{"formula": "NaCu3TiSe4", "sg": "Cm", "xc": "strained cells' levels (r²SCAN, without spin-orbit coupling)", "deformation potential constant E_1 for electrons [eV]": 0.4}
{"formula": "Ir4LaSb9Sn3", "sg": "R3", "case": "temperature: 300, bands: hse06, carriers: electrons, doping: 19", "xc": "strained cells' levels (r²SCAN, without spin-orbit coupling)", "deformation potential constant E_1 for electrons [eV]": 2.1}
{"formula": "CdCe2N2Se2", "sg": "P42/nmc", "xc": "strained cells' levels (r²SCAN, without spin-orbit coupling)", "deformation potential constant E_1 for electrons [eV]": 2.3}
{"formula": "Cu3HfNaSe4", "sg": "P-43m", "case": "temperature: 900, bands: hse06, carriers: electrons, doping: 19", "xc": "strained cells' levels (r²SCAN, without spin-orbit coupling)", "deformation potential constant E_1 for electrons [eV]": 3.1}
{"formula": "Cu9Sc5Se12", "sg": "Cm", "case": "temperature: 300, bands: hse06, carriers: electrons, doping: 19", "xc": "strained cells' levels (r²SCAN, without spin-orbit coupling)", "deformation potential constant E_1 for electrons [eV]": 0.9}
{"formula": "Au6LuSb8Sc5", "sg": "I-4", "case": "temperature: 600, bands: hse06, carriers: electrons, doping: 19", "xc": "strained cells' levels (r²SCAN, without spin-orbit coupling)", "deformation potential constant E_1 for electrons [eV]": 1.0}
{"formula": "GeSnTe2", "sg": "P21/m", "xc": "strained cells' levels (r²SCAN, without spin-orbit coupling)", "deformation potential constant E_1 for electrons [eV]": 4.3}
{"formula": "Sr4PtBi2", "sg": "I-42d", "case": "temperature: 900, bands: hse06, carriers: electrons, doping: 19", "xc": "strained cells' levels (r²SCAN, without spin-orbit coupling)", "deformation potential constant E_1 for electrons [eV]": 1.9}
{"formula": "Cu4TiSe4", "sg": "P-43m", "case": "temperature: 300, bands: hse06, carriers: electrons, doping: 19", "xc": "strained cells' levels (r²SCAN, without spin-orbit coupling)", "deformation potential constant E_1 for electrons [eV]": 2.4}
{"formula": "Bi6O12U", "sg": "R-3", "case": "temperature: 900, bands: hse06, carriers: electrons, doping: 19", "xc": "strained cells' levels (r²SCAN, without spin-orbit coupling)", "deformation potential constant E_1 for electrons [eV]": 0.9}
{"formula": "AgAuSe3Si", "sg": "Cc", "xc": "strained cells' levels (r²SCAN, without spin-orbit coupling)", "deformation potential constant E_1 for electrons [eV]": 3.0}
{"formula": "As2AuCuTe2", "sg": "P21/c", "xc": "strained cells' levels (r²SCAN, without spin-orbit coupling)", "deformation potential constant E_1 for electrons [eV]": 2.0}